First-principles data

Within DFT-HSE06, C substituting for Si complexed with the Na interstitial in α-quartz SiO2 (charge 0, spin 1/2, about C1 symmetry, nucleus: Si with 4 O at 1.60 to 1.65 Å, 2.69 Å from the atom with the most spin) (remark: the isotropic part lacks core polarization) is found to have a principal ²⁹Si hyperfine value (smallest in size) of -14.5 MHz, a principal ²⁹Si hyperfine value (middle in size) of -14.6 MHz and a principal ²⁹Si hyperfine value (largest in size) of -20.1 MHz.
Within optB88-vdW//rev-vdW-DF2, the reaction Ni(CH2CHCH2)Cp(g) + (CH3)2NNH2(g) → Ni(s) + 8/3 CH3CHCH2(g) + 2 HCN(g) (remark: this method missed its lab check, putting depositions too far uphill) is found to have an electronic reaction energy of 0.49 eV, a reaction free energy with each gas at 1 bar (200 °C) of -2.04 eV, a reaction free energy with each gas at 1 bar (300 °C) of -2.52 eV and a reaction free energy with each gas at 1 bar (400 °C) of -3.00 eV.
Within PBEsol on HSE06 geometries, a Si vacancy (charge +1; spin moment 1 μB; 5.8 Å into the 4H-SiC from the interface at the Si face (0001) of 4H-SiC; nearest its centre are C at 0.5 Å, C at 1.6 Å and C at 1.7 Å) in a stack of SiO2 on the (0001) and (000-1) surfaces of 4H-SiC (remark: atoms' shifts narrowly missed their lab check; one small model of the interface; atoms move off their sites) is found to have an initial-state Si 2p binding-energy shift caused by the defect (mean over 2 atoms 3.0 Å from the defect's centre, the higher in value of 2 sorts there) of 0.47 eV, an initial-state Si 2p binding-energy shift caused by the defect (mean over 2 atoms 3.1 Å from the defect's centre, the 3rd highest in value of 3 sorts there) of 0.25 eV, an initial-state Si 2p binding-energy shift caused by the defect (mean over 2 atoms 3.1 Å from the defect's centre, the 2nd highest in value of 3 sorts there) of 0.35 eV, an initial-state Si 2p binding-energy shift caused by the defect (one atom 3.1 Å from the defect's centre, the highest in value of 3 sorts there) of 0.86 eV, an initial-state Si 2p binding-energy shift caused by the defect (one atom 3.2 Å from the defect's centre, the lower in value of 2 sorts there) of 0.79 eV and an initial-state Si 2p binding-energy shift caused by the defect (one atom 3.2 Å from the defect's centre, the higher in value of 2 sorts there) of 0.85 eV.
the gas-phase oxidative addition Rh(acac)(cod) + CH3OH → RhH(CH3O)(acac)(cod) (acac: acetylacetonate, cod: 1,5-cyclooctadiene) was studied in ωB97M-V//ωB97X-D3(BJ) (remark: this method missed its lab check on transition metals' reaction enthalpies; a species has a lower, rearranged form), where its reaction enthalpy at 298 K equals 93.4 kJ/mol, its Gibbs energy of reaction at 100 °C and 1 bar equals 159.9 kJ/mol, its Gibbs energy of reaction at 200 °C and 1 bar equals 178.0 kJ/mol, its Gibbs energy of reaction at 300 °C and 1 bar equals 195.9 kJ/mol and its Gibbs energy of reaction at 400 °C and 1 bar equals 213.6 kJ/mol.